NiMn3S6 (P-31c); r2SCAN; net magnetic moment μ 0.90 Bohr magnetons per atom
ScCu2C2 (P-3m1); r2SCAN; net magnetic moment μ 0.00 Bohr magnetons per atom
IrLa2Si (P-3m1, No. 164); PBE; net magnetic moment μ 0.00 Bohr magnetons per atom
Fe2O4Sr (R-3m, No. 166); r²SCAN+U; net magnetic moment μ 0.00 Bohr magnetons per atom
AgBa2O6U (I4/m, No. 87); r2SCAN; net magnetic moment μ 0.00 Bohr magnetons per atom
CoCrCs2O4 (I-4, No. 82); r²SCAN+rVV10; net magnetic moment μ 0.12 Bohr magnetons per atom
AgInTe2 (P-4m2, No. 115); r²SCAN+rVV10; net magnetic moment μ 0.00 Bohr magnetons per atom
RbFeO(SO4) (Pna21); r2SCAN; net magnetic moment μ 0.00 Bohr magnetons per atom
CaCo2Si2 (I4/mmm, No. 139); r2SCAN; net magnetic moment μ 0.00 Bohr magnetons per atom
Pt2Tl (Fd-3m, No. 227); r2SCAN; net magnetic moment μ 0.00 Bohr magnetons per atom
CrKO8Si3 (Cm, No. 8); r2SCAN; net magnetic moment μ 0.00 Bohr magnetons per atom
Fe2P2O7 (P-1); r2SCAN; net magnetic moment μ 0.00 Bohr magnetons per atom
CsLiS5Sn2 (P1, No. 1); r2SCAN; net magnetic moment μ 0.00 Bohr magnetons per atom
As2CoCr2Fe (I-42d, No. 122); r2SCAN; net magnetic moment μ 0.51 Bohr magnetons per atom
CaCl3Cs (I4/mcm, No. 140); r²SCAN0; net magnetic moment μ 0.00 Bohr magnetons per atom
ordered VI0.5Br1.5 (Pc, No. 7); r2SCAN; net magnetic moment μ 1.00 Bohr magnetons per atom
CuTe2Y (R3m, No. 160); r2SCAN; net magnetic moment μ 0.00 Bohr magnetons per atom
MgPtSn2 (Fm-3m, No. 225); r2SCAN; net magnetic moment μ 0.00 Bohr magnetons per atom
Ca4HfN4 (P-1, No. 2); PBE; net magnetic moment μ 0.00 Bohr magnetons per atom
F2Mn3O2 (C2/m, No. 12); r2SCAN; net magnetic moment μ 0.00 Bohr magnetons per atom
Cs2O13V5 (I4mm, No. 107); r2SCAN; net magnetic moment μ 0.00 Bohr magnetons per atom
KNa2Ni3O6 (C2/m, No. 12); r²SCAN+U; net magnetic moment μ 0.00 Bohr magnetons per atom
Hg2Ge2B4O11 (C2); PBE; net magnetic moment μ 0.00 Bohr magnetons per atom
CsLiSO4 (P31c); r2SCAN; net magnetic moment μ 0.00 Bohr magnetons per atom
Ag2Se (Im-3m, No. 229); PBE; net magnetic moment μ 0.00 Bohr magnetons per atom
Na2NiSnO4 (P2/m); r2SCAN; net magnetic moment μ 0.00 Bohr magnetons per atom
Hg2Se4Sn (I-4, No. 82); r2SCAN; net magnetic moment μ 0.00 Bohr magnetons per atom
Cl2O6 (Cc, No. 9); r²SCAN+D4; net magnetic moment μ 0.00 Bohr magnetons per atom
NOTa (P4/nmm, No. 129); r2SCAN; net magnetic moment μ 0.00 Bohr magnetons per atom
LiO6Re2 (P4_2/mnm, No. 136); r2SCAN; net magnetic moment μ 0.00 Bohr magnetons per atom
FFeHO (Pnma, No. 62); r²SCAN+U; net magnetic moment μ 0.00 Bohr magnetons per atom
CsBi2CuS4 (R3m); r²SCAN+rVV10; net magnetic moment μ 0.00 Bohr magnetons per atom